compound  space group  case  method  remark  result
attack of two HF molecules in water that cleaves the Ge–Si bond of Ge(SiH$_3$)(OH)$_2$-SiH$_3$ (a molecular model of SiGe)  -  adduct-free direct pathway, 1 M etchant as a preformed complex, 3 added explicit waters  LC-ωPBE-D3(BJ)/SMD//B3LYP-D4  this method missed its lab check; ωB97M-V's barriers for Ge and SiGe are far above those from measured etch rates  Gibbs free energy barrier at 25 °C (largest rise from the reactants or any preceding minimum) 166.7 kJ/mol; log10 of the reaction rate per bond in 1/s from the Eyring equation at 25 °C with the preassociated etchant complex at 1 M -16.4
the reaction Ti(cyclo[CCHCHCHCH])(N(CH3)2)3* → Ti(N(CH3)2)3* + cyclo[CCHCHCHCH]* on Al-terminated γ-TiAl(110)  -  -  optB88-vdW//rev-vdW-DF2  the same calculation in rev-vdW-DF2 missed its lab check; a lower path, on which other bonds change too, may exist; the barrier may be too low, as DFT didn't follow the whole path  E$_a$ from the adsorbed reactant 0.62 eV
initially bare (10-10) surface of wurtzite ZnO, with 6.0 nm⁻² O each replaced by 2 F  -  reaction O(surface) + F2(g) → 2 F(surface) + 1/2 O2(g), 1.34 nm² surface cell  r²SCAN+rVV10  not checked against measurements  cumulative average reaction energy up to this coverage, starting from zero -4.88 eV
hydroxylated α-Al$_2$O$_3$(0001) (15.3 bridging OH/nm²)  -  band of the Al-O stretch of OH bonded to two Al and Hf (mixed with the skeletal bend at Al bonded to six O; the higher in wavenumber of 2 such; one mode per cell) at the reacting site after the step O-H* + O-HfCl3* → (O)2HfCl2* + HCl (earlier: HfCl4 binds at O-H and loses Cl as HCl), cell area 1.4 nm²  rev-vdW-DF2  not checked against measurements; the product may have lower forms; less sure, as it couples to atoms that were held  integrated IR absorption intensity per cell, polarised along the surface normal 11 km/mol
Os2Al3  I4/mmm  -  LAK  not checked against measurements  product of bulk resistivity and electron mean free path for current along a, with constant mean free path 12.3 ×10⁻¹⁶ Ω m²; resistivity–mean free path product for transport along c, constant-λ approximation 40.6 ×10⁻¹⁶ Ω m²; ρλ averaged over directions at constant λ 16.1 ×10⁻¹⁶ Ω m²
a-InGaZnO$_4$ model prepared by cooling at 270 K/ps  -  Ga atom (bonded to 4 O at 1.80 to 1.89 Å) (the lower in coupling of 2 such), non-defective cell, melt-quench realization 8  r²SCAN with semicore states  such values missed their lab check; a learned potential made the glass  quadrupole interaction constant C_Q of the ⁷¹Ga nucleus -21.3 MHz
hydroxylated (-111) surface of monoclinic HfO$_2$ with 2.3 terminal OH/nm² and 2.3 bridging OH/nm²  -  gain peak (mostly the bend of OH bonded to two Hf and Mo; the higher in wavenumber of 2 such) in the infrared difference spectrum (after less before, reacting groups only, field normal to the surface, 20 cm-1 line width) of the step Mo(CO)6 → Mo(CO)5* + CO, cell area 1.3 nm²  r²SCAN+rVV10  such values missed their lab check in r2SCAN+rVV10; the product may have lower forms  band position (harmonic approximation) 1249 cm⁻¹
initially bare Si0.5Ge0.5(100), with buckled dimers (p(2×2)), after adsorbing 3.3 HF per nm²  -  reaction HF(g) → HF(surface, split or whole), 1.23 nm² surface cell  HSE06//r²SCAN+rVV10  r2SCAN+rVV10 missed its lab check on metals; one random arrangement of the alloy  cumulative average reaction energy up to this coverage, starting from zero -2.54 eV; average ΔE of reaction over the coverage range from 1.6 per nm² to the present coverage -2.59 eV
Ir(CH2CHCHCH2)Cp adsorbed on Ir(211)  -  -  rev-vdW-DF2  this method missed its lab check  formation energy (against Ir(CH2CHCHCH2)Cp(g)) -4.46 eV; ΔE$_f$ (vs. Ir(s), CH$_4$(g), H$_2$(g)) 6.94 eV
gas-phase ligand exchange Mo(CH2CHCH2)Cp(CO)2 + BH3 → MoHCp(CO)2 + BH2CH2CHCH2  -  -  ωB97X-D3(BJ)  -  distance between the newly bonded Mo and H atoms in the first product 1.67 angstrom; MBO of the newly formed Mo–H bond in product 1 0.80; Mo Hirshfeld charge (first product) 0.36 e; interatomic distance R(B-C) of the newly created bond in the second product 1.57 angstrom; MBO of the newly formed B–C bond in product 2 1.07; net charge on B in the second product from Hirshfeld population analysis 0.10 e
the fcc Rh(111) / one sheet of h-BN / fcc Rh(111) junction  -  listed from the bottom up, matched at 13:16:13 surface cells, strained by up to 1.8%, each crystal's close-packed rows turned from the last one's by 14° then 14°, the two leads aligned, taking the sheet's zigzag rows  LAK + Landauer transport  the same calculation in r2SCAN missed its lab check on sharp joins of pure metals; an idealized interface; a layer is distorted or partly rebuilt  ASR (area-specific resistance) 2.45 fΩ m²; mean probability of electron backscattering at the interface 84.5 %; Landauer conductance per unit cross-sectional area 0.3445 ×10¹⁵ S/m²
aqueous cleavage of the Hf-O bond of Hf(OH)3-OAl(OH)2(H2O) (a cluster model of doped or mixed HfO2) by HF2⁻  -  microsolvated by 3 extra waters, 1 mol/L etchant, metal binds the entering ligand first  ωB97M-V/SMD//B3LYP-D4  this method missed its lab check; the metal has fewer neighbors than in many solids, so may react far more easily than its film; the metal may hold too few waters; ωB97M-V's barriers on metals are below measured ones; forms with a further bridge, which can be much lower, were left out  gas-phase electronic term ΔE‡_gas of the Gibbs energy of activation at 25 °C 34.9 kJ/mol; implicit solvation contribution to the free energy barrier at 25 °C 24.7 kJ/mol; ZPE contribution to ΔG‡ at 25 °C -0.9 kJ/mol; ΔH‡_thermal (25 °C, excl. ZPE) -3.0 kJ/mol; entropic component of the activation free energy (−TΔS, 25 °C) 5.1 kJ/mol
Ru (0001), bare  -  reaction Ti(NMe2)4 → Ti(NMe2)3* + NMe2* (Ti(NMe2)4 = tetrakis(dimethylamido)titanium) at a full inhibitor layer of butanethiol (bound by BuSH → C4H9S* + ½ H2; 5.7 per nm²), less one molecule per cell,, 10 Pa gas pressure, 1.57 nm² cell  transition-state theory on r²SCAN+rVV10  not checked against measurements; from a constrained structure, not a true saddle; the final products' energy is unknown; with estimated vibrations  lg(r$_{net}$ / s⁻¹) per site, competing pathways excluded, T = 150 °C -59.8; lg(r$_{net}$ / s⁻¹) per site, competing pathways excluded, T = 250 °C -49.7; lg(r$_{net}$ / s⁻¹) per site, competing pathways excluded, T = 350 °C -42.8
H$_2$SO$_4$-promoted Si–N hydrolysis of the silicon nitride model cluster Si(OH)$_3$-N(SiH$_3$)$_2$ in water  -  microsolvated by 3 additional H2O, c(preassociated etchant) = 1 mol/L, associative path  PBE0-D3(BJ)/SMD//B3LYP-D4  this method missed its lab check; the change with temperature is unreliable; ωB97M-V's Si-N barriers are far below those from measured etch rates  log10 of the reaction rate per bond in 1/s from the Eyring equation at 80 °C with the preassociated etchant complex at 1 M 3.1; log10 of the reaction rate per bond in 1/s from the Eyring equation at 160 °C with the preassociated etchant complex at 1 M 3.1
H-covered AlN(000-1) surface  -  reaction H(g) + H* → H2(g) (abstraction by a radical) at a surface N atom, H-covered to 0.75 monolayer, 1.00 nm² periodic surface cell  HSE06-D3(BJ)//r²SCAN+rVV10  r2SCAN+rVV10 missed its lab check on barriers  activation energy from the adsorbed state 0.43 eV; TS energy vs. separated reactants 0.42 eV; reverse barrier from the adsorbed products 0.19 eV; ΔE‡_overall, largest rise from any state to a subsequent one, desorption step included 0.43 eV
amorphous SiO2 with 4.1 OH per nm²  -  band of the scissor of CH2 bonded to C and N (mixed with the antisymmetric deformation of CH3 bonded to N; antisymmetric deformation of CH3 bonded to C; the lower in wavenumber of 2 such; one mode per cell) at the reacting site after the step O-H* + Hf(NEtMe)4 → O-Hf(NEtMe)3* + HNEtMe, 1.5 nm² cell  rev-vdW-DF2  not checked against measurements; one small patch, and a learned potential made the glass; the product may have lower forms  integrated IR absorption intensity per cell, polarised along the surface normal 1.8 km/mol